DFT results

Formula & Space group & System & Method & Remark & Result \\
\hline
KNaSrTeI2 & Ibam & - & r²SCAN+rVV10 & or more & hole mass in the heaviest direction 50 mₑ \\
HfRbAsS & R3m & - & r²SCAN & - & shear modulus 33 GPa; Young's modulus 81 GPa \\
Nb$_{4}$La$_{11}$TlO$_{28}$ & P1 & - & HSE & - & net moment 0.0 μB per atom \\
PtIn & C2/m & (31-3) surface & r²SCAN & - & adsorption energy of H by r2SCAN -0.49 eV; adsorption energy of S by r2SCAN -1.16 eV; adsorption energy of H less that of S by r2SCAN 0.67 eV \\
VCuCs$_{2}$Te$_{4}$ & Fddd & - & HSE & - & theoretical band gap 1.5 eV \\
Ti$_{2}$MgN & P-3m1 & - & r²SCAN & - & volume 15 Å³ per atom \\
MoTa$_{2}$Te$_{2}$S$_{4}$ & R-3m & - & r²SCAN+rVV10 & the magnetic order is undecided & net moment 0.1 μB per atom \\
GdZn7Ni11AlO32 & Cm & - & r²SCAN+U & the magnetic order is undecided & largest atomic moment 6.78 μB; magnetisation 0.16 T; lead of parallel spins over the best other order 0.0 meV per magnetic atom \\
BiCuCs$_{2}$ & Cmcm & - & GGA-PBEsol & - & bulk modulus 13 GPa \\
Hf$_{8}$CsN$_{10}$ & P2$_{1}$/m & - & r²SCAN+rVV10 & - & net moment 0.0 μB per atom \\
Nb$_{4}$InCs$_{11}$Te$_{4}$S$_{12}$ & P1 & - & HSE & - & theoretical least direct gap 2.38 eV \\
In$_{2}$Pd$_{11}$Ti$_{7}$ & P4/mmm & - & r²SCAN & - & largest atomic moment 1.01 μB; magnetisation 0.00 T; size of the spin polarisation at Fermi level 0.00 %; lead of parallel spins over the best other order -68 meV per magnetic atom \\